Simulation summary

- MoO<sub>2</sub>F<sub>2</sub> on B-precovered Mo(110) (23.2 B/nm²), 1.12 nm² cell: RPBE//rev-vdW-DF2 (remark: the same calculation in rev-vdW-DF2 missed its lab check on clean surfaces) chemisorption or physisorption energy (negative if bound) -0.70 eV
- ZnTe (F-43m) with Br on 3.12% of the Te sites (5.6×10²⁰ cm⁻³), periodic array of neutral dopants, at the undoped r2SCAN+rVV10 lattice, no spin-orbit coupling: TASK on r2SCAN geometries (remark: not checked against measurements) shift of the valence band maximum on doping, referenced to the host atomic cores -0.077 eV, unfolded spectral weight of the valence band maximum 97 %, Br character at the top of the valence band 0.6 %, CBM energy of the doped crystal relative to the pristine CBM, after alignment at the host cores -0.247 eV, spectral weight retained by the conduction band edge 67 %, Br-projected weight of the conduction-band edge 3.5 %
- the reaction Rh(MeCp)(chd)* → Rh(MeCp)* + chd* on Rh(111) precovered with 1.3 (MeCp) per nm², 1.57 nm² cell, chd: 1,3-cyclohexadiene: harmonic transition-state theory on optB88-vdW//rev-vdW-DF2 (remark: the same calculation in rev-vdW-DF2 missed its lab check on clean surfaces' barriers; the barrier may be too high, as the path starts above the reactants' lowest state; the saddle is mainly another motion than the bond's breaking; may be too fast, as any rise to the separated fragments isn't counted) decadic logarithm of the forward rate coefficient in s⁻¹ at 200 °C -1.6, decadic logarithm of the forward rate coefficient in s⁻¹ at 300 °C 0.7, decadic logarithm of the forward rate coefficient in s⁻¹ at 400 °C 2.4, log10 of the reactive uptake coefficient at 300 °C, excluding site blocking by the layer -6.5
- gas-phase dissociation VH(OEt)3 → VH(OEt)2 + OEt: r2SCAN-D4//ωB97X-D3(BJ) (remark: not checked against measurements; a structure keeps a stray imaginary mode) bond cleavage energy at 0 K 3.51 eV
- wurtzite gallium nitride, Mg<sub>Ga</sub>–Be<sub>Ga</sub> pair, net spin 1 μB at charge -1 and 0 μB at charge -2: HISS (remark: the pair isn't bound at some charges; from an extrapolated curve; such barriers missed their lab check, and real ones can be far lower) hole capture barrier E<sub>b</sub> (classical, CCD, initial charge state q = -2) 0.16 eV
- luzonite Ga3AlAs4 (P-43m), Mn on Ga's site, an ordered alloy: DD-RSH-CAM (remark: this charge state isn't settled) minimum Mn–As interatomic distance in charge state -1 2.54 Å, off-centre displacement of the Mn atom at charge -1 0.00 Å
- wurtzite GaN with 8.33% Ca and 8.33% Ti on the cation sublattice, (0001) film at 0% biaxial strain, one quasi-random Ga40Ca4Ti4N48 cell: r2SCAN+rVV10 (remark: not checked against measurements) unit-cell parameter a 3.239 Å, c-axis lattice constant 5.203 Å
- β-Si<sub>3</sub>N<sub>4</sub>(0001) covered with NH<sub>2</sub> (6.0 nm⁻²) and NH (6.0 nm⁻²), loss peak (mostly the symmetric C-H stretch of CH3 bonded to N) in the infrared difference spectrum (after less before, reacting groups only, field normal to the surface, 20 cm-1 line width) of the step N-Hf(NH2)(NEtMe)2* + NH3 → N-Hf(NH2)2(NEtMe)* + HNEtMe (earlier: Hf(NEtMe)4 binds at N-H and loses NEtMe as HNEtMe, then NH3 replaces the grafted group's NEtMe with NH2, releasing HNEtMe), 1.5 nm² cell: r2SCAN+rVV10 (remark: such values missed their lab check in r2SCAN+rVV10; the product may have lower forms) ω<sub>harm</sub> 2920 cm⁻¹